{"compound": "scheelite-type ZrGeO4", "system": "temperature: 600", "method": "Boltzmann equation in r2SCAN", "mean lattice thermal conductivity in r2SCAN at 600 K [W/(m K)]": 6.72, "lattice thermal conductivity in its worst direction at 600 K by the Boltzmann equation in r2SCAN [W/(m K)]": 5.03, "ratio of the best direction's lattice thermal conductivity to the worst's at 600 K by the Boltzmann equation in r2SCAN": 1.50, "mean width of the phonons, as a share of their frequency, at 600 K by the Boltzmann equation in r2SCAN [%]": 2.46, "share of the lattice thermal conductivity that is tunnelling between modes at 600 K by the Boltzmann equation in r2SCAN [%]": 9.65}